Computed values

* rhombohedral CsRb₂Ag₃As₂ in R3̄m, (0001)-plane biaxial strain: -4.5%: hybrid DFT (HSE06) strain normal to the (0001) plane 3.902 %
* hexagonal Nb₄ZnC₂As in P6̄m2, (0001)-plane biaxial strain: -1.5%: DFT (r2SCAN) strain normal to the (0001) plane 1.475 %